Computed values

Q: What does transition-state theory on optB88-vdW//r²SCAN+rVV10 give for tetrakis(dimethylamido)hafnium adsorbed on a full inhibitor layer of aniline (bound by aniline + OH* → C6H6N* + H2O; 4.6 per nm²), less one molecule per cell, on hydroxylated monoclinic HfO2(-111), with 2.3 terminal OH and 2.3 bridging OH per nm² (1.31 nm² cell, gas at 10 Pa) (remark: not checked against measurements; with estimated vibrations)?
A: The log10 θ_mol,eq (fractional, non-reactive) at 250 °C is -6.9.

Q: What does transition-state theory on rev-vdW-DF2//r²SCAN+rVV10 give for tricarbonyl(trimethylenemethane)ruthenium adsorbed on a full inhibitor layer of octylphosphonic acid (bound by OctPO3H2 + OH* → PC8H18O3* + H2O; 4.1 per nm²) on amorphous SiO2 film surface with an areal OH density of 4.1/nm² (1.45 nm² of surface per supercell) (remark: not checked against measurements; one patch of a glass that a learned potential made; the slab has a lower form; with estimated vibrations)?
A: The log10 of the molecular desorption rate constant in s⁻¹ at 150 °C is 12.9.